InGaZnO4 [P2/m], Mn on Ga's site, Ga and Zn ordered in rows, charge +2, spin 1, about Cs symmetry, nucleus: Zn with 4 O at 1.95 to 2.12 Å, 3.38 Å from the atom with the most spin, mean of 2 alike
functional: PBEsol on HSE06 geometries
remark: the isotropic part lacks core polarization
isotropic ⁶⁷Zn hyperfine coupling a: 1.70 MHz
axial ⁶⁷Zn hyperfine coupling b (A∥ = a + 2b): -0.17 MHz